## GaS₂ (space group P1̄), holes
HSE06 with spin–orbit coupling results
highest power factor normalised by the relaxation time at room temperature: 15 ×10¹⁰ W/(m K² s)
highest power factor normalised by the relaxation time at 600 K: 24 ×10¹⁰ W/(m K² s)
highest power factor normalised by the relaxation time at 900 K: 28 ×10¹⁰ W/(m K² s)

## AgMnF₄ (space group P2₁/c)
r²SCAN+U results
per-axis rms displacement of Ag atoms from equilibrium at 298 K: 0.170 Å
per-axis rms displacement of Mn atoms from equilibrium at 298 K: 0.096 Å
per-axis rms displacement of F atoms from equilibrium at 298 K: 0.134 Å